DFT (LDA) gives AlSe<sub>4</sub>Ta<sub>4</sub>Te<sub>4</sub> in F-43m (remark: doubtful) a density of electronic states g(E) within roughly 0.4 eV on either side of the Fermi level of 0.417 states/eV per atom. optB88-vdW predicts that Co<sub>6</sub>Ge<sub>3</sub>HfSi<sub>3</sub> in P-6m2 (+1.5% uniaxial strain along [11-20]) has a density of electronic states g(E) within roughly 0.4 eV on either side of the Fermi level of 0.655 states/eV per atom.